{"formula": "YScIn2N4", "sg": "I-4m2", "case": "(100) surface, 7.1 Å film", "xc": "PBEsol", "surface energy [J/m2]": 1.0}
{"formula": "2H-YCuO2", "sg": "P63/mmc", "case": "In substituting for Cu, 1 in 8", "xc": "HSE06", "remark": "doubtful: it includes the strain energy of another functional's geometry", "substitution energy [eV]": 1.1}
{"formula": "MnFe2Pd4Ni5", "sg": "P4/mmm", "case": "Cu dopant on a Mn site, 1 out of 4", "xc": "PBEsol", "lattice constant a [Å]": 3.690, "lattice constant c [Å]": 10.77, "mean distance from the doped site to its 12 nearest neighbours [Å]": 2.521, "change in volume per atom [%]": -0.264}
{"formula": "(001) PbTe2 surface", "sg": "Pnnm", "case": "9.5 Å thick layer", "xc": "HSE06", "electron affinity [eV]": 3.7}
{"formula": "RaPtBr2Cl4", "sg": "C2", "xc": "PBEsol", "theoretical band gap [eV]": 1.1}
{"formula": "(100) orthorhombic perovskite lanthanum vanadite surface", "case": "8.2 Å thick layer", "xc": "r2SCAN", "remark": "not the ground state", "ionization energy [eV]": 3.5}
{"formula": "CaCrP2O7", "sg": "P-1", "xc": "PBEsol+DMFT", "remark": "not the ground state", "largest lasting moment of a d shell in the paramagnet [μB]": 3.918, "largest instantaneous moment of a d shell [μB]": 3.963}
{"formula": "Pt2CuAl", "sg": "Pmmm", "case": "Ag dopant on a Cu site, 1 out of 8", "xc": "PBEsol", "density of states within about 0.4 eV of the Fermi level [states/eV per atom]": 0.252}
{"formula": "TaNbPd", "sg": "P4/nmm", "xc": "SCAN+rVV10", "remark": "doubtful: it includes the strain energy of another functional's geometry", "formation energy [eV/atom]": -0.3}
{"formula": "Fe3Co7", "sg": "P-6m2", "case": "Zn dopant on a Co site (site 1 of 4), doped with 14.3% zinc", "xc": "HSEsol", "density of states within about 0.4 eV of the Fermi level [states/eV per atom]": 0.433, "spin polarisation near the Fermi level [%]": -50.33, "net spin moment of the cell [μB]": 20.04, "largest spin moment on one atom [μB]": 3.073}
{"formula": "(110) KCuH2 surface", "sg": "C2/m", "case": "12.5 Å thick layer", "xc": "HSE06", "theoretical smallest direct gap [eV]": 2.868}
{"formula": "(100) CuBiS2 surface", "sg": "Fdd2", "case": "7.6 Å thick layer", "xc": "optB88-vdW", "electron affinity [eV]": 3.5}